Simulation summary

Sr2MgCdAl8 in Immm by BEEF-vdW -> calculated electronic band gap 0.00 eV
rutile GeO2 in #136, -2% strain applied along the [001] axis by SG4 -> calculated electronic band gap 1.83 eV; vs measured: unstrained GeO2 (rutile, P42/mnm): optical gap = 5.35 eV (direct-allowed transition)
CuCl3 in C2/m, -3.6% uniaxial strain along [001], other dimensions held by HSE06+D3(BJ) -> calculated electronic band gap 1.63 eV
Ti2Zn2Sn in #65, using the Sc2Zn2Sn cell parameters by LDA -> calculated electronic band gap 0.00 eV
Al2O3 in #160, biaxially strained by -1.2% in the (10-10) plane by M06-SX -> calculated electronic band gap 6.72 eV; vs measured: unstrained Al2O3 (phase not stated): band gap = 8.8 eV (direct)
Al3SbS4Se2 in #8 by PBEsol -> calculated electronic band gap 1.85 eV
PbSi3 in #115, using the SnSi3 cell parameters by r2SCAN -> calculated electronic band gap 0.00 eV
AgAuBi2O4 in C2/m by r2SCAN+D4 -> calculated electronic band gap 1.48 eV